K$_{2}$Na$_{2}$SnO$_{4}$ in C2/m, no. 12 by DFT-PBEsol => average volume per atom 15.9 Å³ per atom